Task: estimate the r²SCAN result for WC [P-6m2] (WC-type phase, stretched in the [2-1-10] direction under uniaxial stress conditions).
Answer: stored elastic energy at 30% elongation 914.1 meV/atom

Q: What does r²SCAN give for Ir [Fm-3m] (in tension along [210], other stresses relaxed) (remark: past the first instability in r2SCAN)?
A: The stored elastic energy at 8.8% elongation is 145.3 meV/atom, the stored elastic energy at 10% elongation is 179.8 meV/atom, the stored elastic energy at 11.2% elongation is 214.1 meV/atom and the stored elastic energy at 12.5% elongation is 246.9 meV/atom.

Q: What does r²SCAN give for an ordered substitutional alloy with Ge occupying 1/8 of the Si sites in Si [Fd-3m] (neutral Si7Ge supercell, space group P-43m, (111)[11-2] shear, all other stress components relaxed)?
A: The deformation energy (21% strain in shear) is 131.1 meV/atom, the deformation energy (24.5% strain in shear) is 168.7 meV/atom, the deformation energy (28% strain in shear) is 208.1 meV/atom, the deformation energy (31.5% strain in shear) is 249.0 meV/atom, the deformation energy (35% strain in shear) is 290.6 meV/atom and the deformation energy (38.5% strain in shear) is 331.9 meV/atom.

Q: What does r²SCAN give for Ge [Fd-3m] (under negative hydrostatic pressure)?
A: The elastic strain energy per atom at an average linear strain of 12% is 430.8 meV/atom, the elastic strain energy per atom at an average linear strain of 14% is 548.7 meV/atom, the elastic strain energy per atom at an average linear strain of 16% is 672.3 meV/atom, the elastic strain energy per atom at an average linear strain of 18% is 799.2 meV/atom and the elastic strain energy per atom at an average linear strain of 20% is 928.0 meV/atom.

Q: What does r²SCAN give for InP [F-43m] ([111] compression with full transverse and shear relaxation)?
A: The deformation energy (0.8% compressive strain) is 0.6 meV/atom, the deformation energy (2% compressive strain) is 3.6 meV/atom, the deformation energy (4% compressive strain) is 14.5 meV/atom, the deformation energy (6% compressive strain) is 32.8 meV/atom, the deformation energy (8% compressive strain) is 58.4 meV/atom and the deformation energy (10% compressive strain) is 91.1 meV/atom.

Q: What does r²SCAN give for CaF2 [Fm-3m] (CaF2-type, under pure shear stress on (001) along [100]) (remark: past the first instability in r2SCAN)?
A: The deformation energy (24.5% strain in shear) is 88.0 meV/atom, the deformation energy (28% strain in shear) is 114.4 meV/atom, the deformation energy (31.5% strain in shear) is 143.5 meV/atom, the deformation energy (35% strain in shear) is 175.0 meV/atom, the deformation energy (38.5% strain in shear) is 208.0 meV/atom and the deformation energy (42% strain in shear) is 241.5 meV/atom.

Task: estimate the r²SCAN result for TaN [P-6m2] (WC structure, under uniaxial compressive stress along [10-10]).
Answer: deformation energy (0.8% compressive strain) 1.3 meV/atom, deformation energy (2% compressive strain) 8.4 meV/atom, deformation energy (4% compressive strain) 35.0 meV/atom, deformation energy (6% compressive strain) 82.1 meV/atom, deformation energy (8% compressive strain) 150.6 meV/atom and deformation energy (10% compressive strain) 241.7 meV/atom

Q: What does r²SCAN give for Mo [Im-3m] (in shear on (110) along [1-11], other stresses relaxed)?
A: The deformation energy (1.4% strain in shear) is 1.3 meV/atom, the deformation energy (3.5% strain in shear) is 8.1 meV/atom, the deformation energy (7% strain in shear) is 32.4 meV/atom, the deformation energy (10.5% strain in shear) is 70.5 meV/atom, the deformation energy (14% strain in shear) is 119.2 meV/atom and the deformation energy (17.5% strain in shear) is 174.1 meV/atom.

Q: What does r²SCAN give for Al [Fm-3m] (under (110)[001] shear, all other stress components relaxed) (remark: past the first instability in r2SCAN)?
A: The deformation energy (21% strain in shear) is 97.9 meV/atom, the deformation energy (24.5% strain in shear) is 129.1 meV/atom, the deformation energy (28% strain in shear) is 161.9 meV/atom, the deformation energy (31.5% strain in shear) is 195.4 meV/atom and the deformation energy (35% strain in shear) is 227.9 meV/atom.

Task: estimate the r²SCAN result for GaAs [F-43m] ([110] compression with full transverse and shear relaxation) (remark: past the first instability in r2SCAN).
Answer: deformation energy (16% compressive strain) 301.4 meV/atom, deformation energy (16.6% compressive strain) 327.4 meV/atom and deformation energy (18% compressive strain) 383.3 meV/atom

Q: What does r²SCAN give for an ordered substitutional alloy with Mg occupying 1/8 of the Al sites in AlN [P63mc] (wurtzite phase, neutral Al7MgN8 cell with P3m1 symmetry, under uniaxial tensile stress in the [0001] direction)?
A: The stored elastic energy at 1% elongation is 0.9 meV/atom, the stored elastic energy at 2.5% elongation is 5.8 meV/atom, the stored elastic energy at 5% elongation is 24.0 meV/atom, the stored elastic energy at 7.5% elongation is 55.1 meV/atom, the stored elastic energy at 10% elongation is 98.4 meV/atom and the stored elastic energy at 12.5% elongation is 151.8 meV/atom.

Q: What does r²SCAN give for Rh [Fm-3m] (under uniaxial strain perpendicular to (100), in-plane lattice parameters fixed) (remark: run without spin, though a magnetic state lies lower at the highest stress; past the first instability in r2SCAN)?
A: The stored elastic energy at 30% elongation is 845.9 meV/atom.